First-principles data

Ti3Mn in Immm, at 1.5 GPa by DFT-HSE06 -> volume 14.9 Å³ per atom
LiFe2IO6 in R3 by WC -> largest spin moment on one atom 3.647 μB
In4Al2As3Sb3 in P3m1 by HISS -> computed band gap 0.49 eV
SrPdAuSi2 in I-4m2 by rev-vdW-DF2 -> formation energy -0.63 eV per atom
Cd3MgSe3Te in P3m1 by PET-MAD-S 1.6 (machine-learned potential) -> elastic constant C44 9.72 GPa, Poisson's ratio (Hill average) 0.364, longitudinal speed of sound in a polycrystal 3.485 km/s, transverse speed of sound in a polycrystal 1.609 km/s, elastic Debye temperature 173.9 K
HgAlSBr in P3m1 by SOGGA -> mean electronic relative permittivity 6.179, long-wavelength refractive index (mean over directions) 2.486
gold bismuth oxide (AuBiO4) in I-4 by r²SCANh -> computed smallest direct gap 2.128 eV
barium aluminum gallium oxide (BaAlGaO4) in P1 by DFT-r2SCAN -> mean electronic relative permittivity 3.005, long-wavelength refractive index (mean over directions) 1.734
Sr2MnO2Cl2 in I4/mmm, uniaxial strain ∥ [001]: +0.8% by DFT-PBEsol -> density of states within about 0.2 eV of the Fermi level 0.322 states/eV per atom, spin polarisation near the Fermi level -71.59 %, largest spin moment on one atom 3.478 μB, energy relative to the unstrained cell 0.208 meV/atom, uniaxial stress, positive in tension 0.486 GPa
NbVN in P4/nmm by LDA (VWN)+SOC -> density of states within about 0.2 eV of the Fermi level 0.508 states/eV per atom
indium aluminum oxide (InAlO3) in R3m, under 3 GPa pressure by DFT-r2SCAN -> computed band gap 2.99 eV
strontium barium sulfide (Sr4BaS5) in I4/mmm by WC -> hole mass (harmonic mean over directions) 0.491 m_e
Y2NBi in P4/nmm, +2% biaxial strain in the (110) plane by DFT-PBEsol -> lowest optical phonon at the zone centre (negative if imaginary) 46.56 cm⁻¹
BaO in P63/mmc by DFT-PBEsol -> computed band gap 2.15 eV; vs lab value: BaO (NaCl structure, Fm-3m): band gap 3.98 eV (2 K, direct, at X)
Ru-Co-Al compound Ru2CoAl4 in R-3m, +2% [11-20] uniaxial strain, lateral dimensions fixed by DFT-HSE06 -> density of states within about 0.2 eV of the Fermi level 0.293 states/eV per atom, energy relative to the unstrained cell 5.026 meV/atom, uniaxial stress, positive in tension 5.573 GPa
aluminum scandium nitride (AlScN2) in C2/m by r²SCAN+SOC -> volume 9.9 Å³ per atom